DFT results

crystal, case, functional, remark, Cu-O bond distance [angstrom], Cu-H bond distance [angstrom], r(Cu_surf–C_ads) [angstrom]
bare Cu₂O(111) surface, "surface Cu atom (bonded to O and H, and to C of the adsorbate; 0.7 Å below the adsorbate-free surface's top heavy atom) beside reacted SiH2(NHtBu)2 (split into C8H21N2Si (on Cu and O) and OH (with O from the slab, with no bond to the surface)), surface coverage 0.81 nm⁻²", r2SCAN+rVV10, "another termination may be more stable; the surface is metastable, as it has a lower form; includes a rearrangement of the slab; other products may be lower", 1.90, 1.91, 2.30